Computed values

compound	space group	case	method	Hill-averaged shear modulus GH [GPa]	Young's modulus (Voigt–Reuss–Hill average) [GPa]	elastic tensor component C11 [GPa]	elastic tensor component C12 [GPa]	elastic tensor component C13 [GPa]	elastic tensor component C33 [GPa]
Ag2InGaO4	R-3m	1 + 1 superlattice	PBEsol	36.39	100.2	187.2	84.66	89.42	377.0